When a gain peak (mostly the antisymmetric stretch of H bonded to two Si) in the infrared difference spectrum (after less before, reacting groups only, field normal to the surface, 20 cm-1 line width) of the step SiH3* → SiH* + H2(g) (at two bonded surface atoms (Si-SiH3 and Si-H)) on otherwise H-covered Si(110) (1.3 nm² cell) is calculated with r²SCAN+rVV10 (remark: not checked against measurements; this method's intensities are noisy on Si and Ge, and weak ones by twofold or more; the product may have lower forms), the infrared intensity gained (per cell, as that of one line of the same height) is 57 km/mol.